We ran LC-ωPBE on a Ge dangling-bond centre with two Ge and one Si neighbours near the interface of SiO2 and relaxed Si0.25Ge0.75(001) (0.5 Å into the Si0.25Ge0.75 from interface 2, total charge 0, reaction: Ge• + H2O → Ge-OH + H) (remark: one path at one site in one model; the bonds that change differ from those named; the released atom ends up bonded, not free; may include a change elsewhere in the stack; not checked against measurements) and found that its apparent activation energy relative to the separated neutral dangling bond and gas-phase H2O is 1.22 eV and its energy of the reaction-path end point relative to the neutral dangling bond and H2O at infinite separation is 0.10 eV.
When a C dangling bond (backed by three Si, a C adatom over a second-layer C) near the interface of SiO2 on the polar faces of 4H-SiC (0.5 Å into the amorphous SiO2 from interface 1, the Si face, (0001), of 4H-SiC against SiO2, total charge 0, reaction: among the atoms of C• + H2O, a step that breaks Si-C and O-H and forms C-H) is calculated with RPBE (remark: one path at one site in one model; a more direct path may be much lower; not checked against measurements), the apparent activation energy relative to the separated neutral dangling bond and gas-phase H2O is 0.70 eV.
We ran r²SCAN on an unsaturated bond on a Si atom bonded to three O atoms, close to the interface of SiO2 on Si0.75Ge0.25(110) strained to match Si (4.3 Å into the amorphous SiO2 from interface 2, total charge 0, reaction: Si• + H2O → Si-OH + H) (remark: one path at one site in one model; an end point may not be fully relaxed; r2SCAN's zero-point terms may not suit the hybrids; not checked against measurements) and found that its apparent activation energy relative to the separated neutral dangling bond and gas-phase H2O is 0.02 eV.
We ran r2SCAN+rVV10 on a near-interface Si dangling bond with three Si back-bonds at HfO2/Si(001) (0.7 Å into the Si from interface 2, the lower (001) face of Si against HfO2, total charge 0, reaction: Si• + H2O → Si-OH + H) (remark: one path at one site in one model; the bonds that change differ from those named; the released atom ends up bonded, not free; only one step of a longer route, starting from an intermediate; not checked against measurements) and found that its apparent activation energy relative to the separated neutral dangling bond and gas-phase H2O is -0.87 eV and its energy of the reaction-path end point relative to the neutral dangling bond and H2O at infinite separation is -2.54 eV.